Simulation summary

- Ta3Ru2Ga (space group P4/mmm): MACE-MPA-0 (machine-learned potential) elastic constant C44 69.40 GPa, Poisson's ratio (Hill average) 0.340, longitudinal speed of sound in a polycrystal 4.639 km/s, transverse speed of sound in a polycrystal 2.283 km/s, elastic Debye temperature 300.5 K